Computed values

Formula, Symmetry, System, Functional, Remark, Result
ordered Al0.5In0.5, P4/mmm, -, GGA-PBE, doubtful: it includes the strain energy of another functional's geometry, "mixing enthalpy (reference states: In and Al, both in space group I4/mmm) 189.2 meV per atom"
CoAuAgGa intermetallic, P4mm, "(110)-oriented surface, 8.2 Å thick", vdW-DF-C09, -, workfunction 4.64 eV
cadmium fluoride CdF2, I4/mmm, "O-for-F substitution (O_{F}), -1.2% equibiaxial strain parallel to (001), O doping level 6.25%", GGA-PBEsol, doubtful, highest spin moment of any atom 0.666 μ_B
HfNi2Si2, I4/mmm, "(100) surface, 5.6 Å film", GGA-PBE, -, mean density of states in a window of roughly ±0.2 eV centred on EF 0.781 states/eV per atom
B32 LiCd (111) surface, -, 11.6 Å thick, GGA-PBEsol, -, mean density of states in a window of roughly ±0.2 eV centred on EF 0.405 states/eV per atom
GaAl2P3, P3m1, "neutral P-on-Ga antisite, 24-atom cell", DFT-LDA, -, total spin magnetic moment of the cell 0.000 μ_B; highest spin moment of any atom 0.000 μ_B
Ta3CN2, Cm, "O-for-N substitution (O_{N}) (site 1 of 2), sublattice concentration 1/12", GGA-PBE, -, mean density of states in a window of roughly ±0.4 eV centred on EF 0.369 states/eV per atom
ordered Ge0.5Si0.5O2 (010) surface, Cc, 4.4 Å thick, GGA-PBEsol, -, valence band maximum below the vacuum level 8.33 eV